Computed values

Calculations on EuPtCu<sub>12</sub> [Fm-3c] with PBE+U yield a magnetic moment of 0.00 μB/atom. Calculations on RuCu2Co3 [P3m1] with GGA-PBE yield a magnetic moment of 0.74 μB/atom. With GGA-PBE, we obtain for CrNbCSi [R3m] a magnetic moment of 0.15 μB/atom. With GGA-PBEsol, we obtain for BaMnPAs [I4/mmm] (biaxially strained by -1.6% in the (110) plane) a magnetic moment of 0.00 μB/atom.